* p(2×2)-reconstructed Si(100) slab (initially adsorbate-free, tilted dimers) with F added at a surface density of 16.9 nm⁻², recoil ejection of SiF3 from the surface, SiF3 with 1 Si-Si bond to the surface given a translational kick straight out along the normal, its Si starting 0.67 Å under the highest atom, in a 1.18 nm² cell at 0 K: r²SCAN (remark: Bader's method divides the host's own bonds unreliably) initial Bader charge of the Si recoil atom 2.33 e, pre-recoil average Bader net charge of the silicon atoms bonded to it 0.25 e